According to DFT (r2SCAN), AlSb (space group F-43m) doped with 5.4×10²⁰ cm⁻³ Mg occupying 3.12% of the Al sublattice (periodic array of neutral dopants, at the undoped r2SCAN+rVV10 lattice, no spin-orbit coupling) (remark: the same calculation in HSE06 missed its lab check) has a free-hole optical mass m_opt of 0.434 m_e and an intraband plasma frequency of 1.30 eV.
At the DFT (r2SCAN) level, the complex formed by a zirconium-on-silicon substitution and a gallium-on-silicon substitution in α-quartz silicon(IV) oxide (net spin 2 μB at charge +1 and 1 μB at charge 0, in a metastable form at charge +1) (remark: the same atoms are lower as another defect; one charge would lose its carrier to a band; depends on the cell's size; from an extrapolated curve; such values missed their lab check) shows an E_rel (q = +1, from the q = 0 geometry) of 0.37 eV and a Huang–Rhys factor on the q = +1 potential energy surface, starting from the q = 0 structure of 4.7.
At the DFT (r2SCAN) level, an excess chlorine atom in a-W2C (in one cell, at the highest saddle of the easiest endless path, with nearby atoms W 2.38, W 2.39, W 2.41, W 2.43, C 2.55, C 2.55, C 2.60, W 2.82 Å away, without zero-point energy) (remark: not checked against measurements; for H in metallic glasses such barriers are mostly above the measured ones; a learned potential made the glass) shows an activation energy for permeation per atom relative to Cl2 gas of 5.04 eV.
At the hybrid DFT (HSE06) level, the oxygen-vacancy–hydrogen complex near the interface of m-HfO2(001) grown on a-SiO2 (0.8 Å into the monoclinic HfO2 from interface 2) (remark: one site in one model) shows a net magnetic moment (spin only) in charge state +1 of 0.00 μB, a distance from the H atom to its nearest bonded neighbor, Hf, in the +1 charge state of 1.969 Å and an IAO atomic charge of H for the defect in charge state +1 of -0.35 e.
At the BEEF-vdW on rescaled rev-vdW-DF2 geometries level, a subsurface B interstitial in RuAl(110) (Al/Ru termination) (1.3 B atoms/nm², most stable site 2.15 to 4.3 Å deep) (remark: the same calculation in rev-vdW-DF2 missed its lab check on pure metals) shows an E_abs(B) vs. BH3(g) − 3/2 H2(g) (exothermic if < 0) of -0.11 eV and an energy relative to the B adatom of 0.92 eV.
According to r²SCAN+rVV10, polar o-HfO2 with 12.5% of the cations replaced by Al and 3.12% of the O sites left vacant as compensation ((001) film at 0% biaxial strain, one quasi-random Hf28Al4O62 cell, uniform polarization reversal with oxygen crossing the cation planes, through Pbcm) (remark: not checked against measurements; a more distorted form of the stress-free polar phase is lower) has a switching barrier E_b of 182.5 meV per formula unit, an energy difference between the reversed and initial states at fixed dopant positions of 17.5 meV per formula unit and a spontaneous polarization P_s (half the switched charge along c) of 87.0 μC/cm².
At the r²SCAN+rVV10//rev-vdW-DF2 level, COOH adsorbed on the Ru(0001) surface precovered with 5.9 × 10^14 CO/cm² (1.02 nm² cell) (remark: the same calculation in rev-vdW-DF2 missed its lab check on clean surfaces) shows an E_form (ref. H2O(g), CH4(g), H2(g)) of 1.06 eV and an E_ads − E_ads(clean surface), positive if weaker of -0.05 eV.
According to ωB97M-V//r²SCAN+rVV10, the reaction Ge-H* + AlCl3 → Ge-Cl* + AlHCl2 (ligand's swap with surface hydrogen) on H-passivated Ge(100)-(2×1), each dimer atom bonded to one H (1.28 nm² cell) (remark: not checked against measurements) has an energy of adsorption before reaction, with negative values for bound states of -0.91 eV, an E(separated products) − E(separated reactants) of 0.72 eV, a ΔE_rxn from the separated reactants to the adsorbed products, prior to desorption of -0.43 eV and a product desorption energy of 1.15 eV.
At the rev-vdW-DF2 level, an ordered monolayer of the phosphonic acid C7H9O3P (R-PO(OH)2 → RPO3H* + H*, R = benzyl, H* on a surface anion) on bare GaN(10-10) (remark: this kind of calculation missed its lab check; at one density or more, protons moved, so the layer isn't quite the equation's product) shows a coverage Γ of lowest E per molecule (tested at 2.43, 3.04 and 4.06) of 2.43 molecules/nm².
According to DFT (r2SCAN), an O atom (bonded to 1 In and 2 Ga; 3.75 Å from the defect) at an O vacancy holding two H (charge 0; as two H on metals; the missing O was bonded to 1 In and 2 Ga; nearest metals Ga at 2.1 Å, In at 2.1 Å, Ga at 2.4 Å, Ga at 3.2 Å and In at 3.7 Å) in amorphous 3:2:1 indium-gallium-zinc oxide (remark: such values missed their lab check; a learned potential made the glass) has a ¹⁷O quadrupolar coupling constant C_Q of 5.94 MHz and an asymmetry parameter η of the electric field gradient tensor of 0.11.
According to DFT (r2SCAN), an O atom (bonded to 3 Ga at 1.87 to 1.98 Å) in amorphous indium gallium oxide with an atomic In:Ga ratio of 1:5 (defect-free, quenched sample 5) (remark: such values missed their lab check; a learned potential made the glass) has a ¹⁷O quadrupolar coupling constant C_Q of 6.64 MHz and an asymmetry parameter η of the electric field gradient tensor of 0.26.
According to DFT (r2SCAN), the complex formed by a germanium-on-lanthanum substitution and an aluminum-on-lanthanum substitution in hexagonal lanthanum sesquioxide (charge -1, atom: Ge with 3 O at 1.94 to 1.98 Å, part of the defect) has a ground-state Bader charge of Ge of 1.26 e.
At the DFT (r2SCAN) level, the V-O pair (V on Cu's site and interstitial O) in Cu (Fm-3m) (108-site supercell) shows a distance between the vanadium and oxygen atoms in the most energetically favorable arrangement found of 1.80 Å.
At the RPBE//rev-vdW-DF2 level, the reaction CH2C(O)CHC(C)O* → CH2C(O)CHCO* + C* on Rh(100) shows an activation energy (E_a) relative to the adsorbed reactant state of 1.00 eV.
According to PBE0-D3(BJ) on r²SCAN+rVV10 geometries, the reaction Si-O + H2S → Si-SH + H-O of one molecule with one Si-O bond in organosilicate glass (SiCOH) with one methyl group to each Si (modelled as Si22C22O33H66) (at one 1.61 Å bond picked as typical, with the attacked Si bonded to 3 O and 1 C, and the leaving O to 2 Si at an angle of 149° to the bond) (remark: the same calculation in r2SCAN+rVV10 missed its lab check on reaction energies; the glass is a bond-switching model) has an energy of the product minus that of the free molecule plus the empty glass of 0.92 eV.
At the HSE06-D3(BJ) on r²SCAN+rVV10 geometries level, a bilayer of BiTeBr (Te-Bi-Br from the bottom) on BiTeBr (Br-Bi-Te from the bottom) midway between AcB CaB and AcB AbC stacking (sites lettered from the bottom, anions in capitals) (remark: not checked against measurements; sensitive to the layer spacing, which this method didn't relax) shows an energy relative to AcB CaB stacking of 41.48 meV per unit cell.
According to r²SCAN with HSE06 band edges, a strontium-on-zirconium substitution in zircon-type ZrSiO4 (in the growth that favours it most, with chemical potentials relative to the elements of -6.16 eV for Sr and -9.29 eV for Zr) (remark: not checked against measurements) has a ΔE_f(q = 0) with the Fermi energy at the VBM of 6.42 eV, a ΔE_f(q = -2) with the Fermi energy at the VBM of 7.96 eV and a formation energy with the Fermi level at midgap of 1.51 eV.
At the r²SCAN+rVV10 level, the ligand transfer F* + B(CH3)3 → CH3* + BF(CH3)2, which hands CH3 to the added Al atom (originally bonded to 5 F) on defective α-AlF3(01-12) surface with one AlF3 added as an ad-unit (1.92 nm² cell) (remark: the saddle covers only a later part of the step) shows a carbon-aluminum distance in the transition-state geometry, for the bond that forms of 1.99 Å, a boron-fluorine distance in the transition-state geometry, for the bond that forms of 1.47 Å, a boron-carbon distance in the transition-state geometry, for the bond that breaks of 2.15 Å, a fluorine-aluminum distance in the transition-state geometry, for the bond that breaks of 1.90 Å and a lower bound on the imaginary-mode wavenumber of the transition state of 196 cm-1.
At the LAK on r²SCAN geometries level, an O atom (bonded to 3 In and 1 Ga; 3.04 Å from the defect) at interstitial H (charge -1; as a hydroxyl; nearest metals Ga at 2.5 Å, In at 2.7 Å, Ga at 2.7 Å, In at 2.9 Å and Ga at 3.1 Å) in amorphous 3:1:1 indium-gallium-zinc oxide (remark: such values missed their lab check; a learned potential made the glass; it may ionize in a larger cell; metals trap two of the electrons, and in HSE06 such forms are almost never as stable as charge +1; includes a lasting rearrangement of the glass) shows a ¹⁷O quadrupolar coupling constant C_Q of 1.75 MHz.
According to DFT (r2SCAN), an O atom (bonded to 2 In and 2 Ga; 3.12 Å from the defect) at an O vacancy holding one H (charge +1; as H on metal; the missing O was bonded to 2 Ga and 1 Zn; nearest metals Ga at 1.7 Å, Ga at 1.7 Å, Zn at 2.6 Å, Ga at 3.5 Å and Zn at 3.5 Å) in amorphous 2:3:1 indium-gallium-zinc oxide (remark: such values missed their lab check; a learned potential made the glass; includes a lasting rearrangement of the glass) has a ¹⁷O quadrupolar coupling constant C_Q of 3.16 MHz and an asymmetry parameter η of the electric field gradient tensor of 0.60.
According to hybrid DFT (HSE06), Bi on Se's site in zinc-blende ZnSe (F-43m) (with the pure elements as reservoirs) (remark: not checked against measurements) has a formation energy with the Fermi level at midgap of 3.49 eV, a favoured charge state with the Fermi energy at the middle of the band gap of 0.00 e, a ΔE_f(q = +3) with the Fermi energy at the VBM of 2.71 eV, a ΔE_f(q = +1) with the Fermi energy at the VBM of 2.79 eV, a ΔE_f(q = 0) with the Fermi energy at the VBM of 3.49 eV and a ΔE_f(q = -1) with the Fermi energy at the VBM of 4.75 eV.
According to DFT (r2SCAN), Pt on Nb's site in NbC (Fm-3m) has a Pt Bader charge of 0.44 e, a μ(Pt) of 0 μB, an Ω_rel of 0.1 Å³ and a shortest platinum-carbon distance of 2.24 Å.
At the PBEsol ΔSCF on r²SCAN+rVV10 geometries level, an N atom (bonded to 2 C, and to Si of the surface) of intact adsorbed pyridine on amorphous Si3N4 (F: 4.3 nm⁻², NH: 4.3 nm⁻²) (coverage 0.86 per nm²) (remark: not checked against measurements; one small patch, and a learned potential made the glass; the surface is metastable, as it has a lower form; less sure, as electrons probably drifted into a level that the hole pulls down) shows a N 1s CLS relative to N bonded to 2 C in gas-phase pyridine of 1.13 eV.
According to DFT (r2SCAN), an O atom (bonded to 3 In and 1 Zn; to 4 In without the defect; 3.33 Å from the defect) at an O vacancy holding one H (charge -1; as H on metal; the missing O was bonded to 3 In; nearest metals In at 1.9 Å, In at 2.0 Å, In at 2.7 Å, Zn at 3.0 Å and Zn at 3.1 Å) in amorphous indium zinc oxide with an atomic In:Zn ratio of 2:1 (remark: such values missed their lab check; a learned potential made the glass; it may ionize in a larger cell; metals trap two of the electrons, and in HSE06 such forms are almost never as stable as charge +1) has a ¹⁷O quadrupolar coupling constant C_Q of 2.83 MHz and an asymmetry parameter η of the electric field gradient tensor of 0.56.
At the hybrid DFT (HSE06) level, interstitial H in zinc-blende AlAs (F-43m) (net spin 0 μB at charge +1 and 1 μB at charge 0) (remark: one charge is never the lowest (negative U)) shows a mass-weighted atomic displacement between the relaxed +1 and 0 charge states of 5.11 amu^½ Å and a maximum atomic displacement between charge states +1 and 0 of 1.72 Å.
According to binary-encounter-Bethe (BEB) theory on G0W0 levels//ωB97X-D3(BJ), gaseous Ta(SH)4 (name: tetrakis(sulfanyl)tantalum) (remark: not checked against measurements) has a maximum total ionisation cross section by electron impact of 22.7 Å² and an electron energy at the ionization cross section maximum of 60 eV.
According to DFT (r2SCAN), wurtzite-type Al0.75Sc0.25N with magnesium substituted on 2.08% and hafnium on 2.08% of the cation sites (stress-free, one quasi-random Al34Sc12HfMgN48 cell, uniform polarization reversal through the layered hexagonal structure) (remark: the same calculation in r2SCAN+rVV10 missed its lab check; real films switch at far lower fields) has a forward-switching intrinsic E_c, from the steepest gradient of the energy–polarization path of 17.3 MV/cm and an intrinsic coercive field from max. dE/dP along the path, backward switching of 16.2 MV/cm.
According to DFT (r2SCAN), the complex formed by a missing zinc atom and a nitrogen-on-oxygen substitution in wurtzite zinc monoxide (P6_3mc, no. 186) (net spin 1 μB at charge 0 and 2 μB at charge -1, in a metastable form at charge 0) (remark: one charge is never the lowest (negative U); may be a broken-symmetry spin state; such values missed their lab check) has an E_rel (q = 0, from the q = -1 geometry) of 0.24 eV, a Huang–Rhys factor on the q = 0 potential energy surface, starting from the q = -1 structure of 4.3, an effective phonon energy ħΩ in charge state 0, along the 0/-1 configuration coordinate of 22 meV, an E_rel (q = -1, from the q = 0 geometry) of 0.25 eV, a Huang–Rhys factor on the q = -1 potential energy surface, starting from the q = 0 structure of 4.6 and an effective phonon energy ħΩ in charge state -1, along the 0/-1 configuration coordinate of 26 meV.
At the ωB97M-V/C-PCM//B3LYP-D4 level, H3PO4 attack on a Hf(OH)F2-OHf(OH)3 cluster representing HfO2 with Hf–O bond rupture in aqueous medium (3 further explicit waters, etchant at 1 mol/L, an alternative to the lowest path found, a path on which the metal first binds the new group) (remark: this method missed its lab check; the metal has fewer neighbors than in many solids, so may react far more easily than its film; the metal may hold too few waters; ωB97M-V's barriers on metals are below measured ones; forms with a further bridge, which can be much lower, were left out) shows a Gibbs energy of activation at 25 °C taken as the largest increase from the reactants or any preceding minimum of 87.0 kJ mol⁻¹.
At the binary-encounter-Bethe (BEB) theory on G0W0 levels//ωB97X-D3(BJ) level, gaseous SnMe3(iPr) (name: isopropyltrimethyltin) (remark: not checked against measurements) shows a Maxwellian electron-impact ionization rate coefficient at T_e = 2 eV of 6.3e-16 m³/s, a Maxwellian electron-impact ionization rate coefficient at T_e = 3 eV of 5.1e-15 m³/s, a Maxwellian electron-impact ionization rate coefficient at T_e = 5 eV of 3.3e-14 m³/s and a Maxwellian electron-impact ionization rate coefficient at T_e = 10 eV of 1.7e-13 m³/s.
According to hybrid DFT (HSE06), the complex formed by a lanthanum-on-aluminum substitution and a lanthanum-on-aluminum substitution in alpha-aluminum(III) oxide (R-3c, no. 167) (charge +1, spin 1/2, about C1 symmetry, nucleus: Al with 6 O at 1.85 to 1.99 Å, 1.87 Å from the atom with the most spin) (remark: the isotropic part lacks core polarization) has a smallest-magnitude principal value of the ²⁷Al hyperfine tensor of -9.68 MHz, an intermediate-magnitude principal component of A(²⁷Al) of -11.4 MHz and an aluminum-27 A-tensor principal value with the largest magnitude of -12.2 MHz.
According to r²SCAN ΔSCF on r²SCAN+rVV10 geometries, a surface Ni atom (bonded to 5 Si, and to I of the adsorbate; 0.1 Å above the adsorbate-free surface's top heavy atom) beside reacted TiI4 (split into I2Ti (on Ni and Si), I (on Si) and I (on Ni)) on bare (010) surface of NiSi (space group Pnma, b < a and b < c) (coverage 0.89 per nm²) (remark: its lab check passed, but had no case like this; the thin slab distorts; the surface is metastable, as it has a lower form; other products may be lower) has a XPS chemical shift of Ni 2p3/2 from the substrate component of -0.91 eV, a Ni 2p3/2 BE shift from the substrate line (initial-state part only) of -0.66 eV and a final-state contribution to the Ni 2p3/2 core-level shift relative to the substrate peak of -0.25 eV.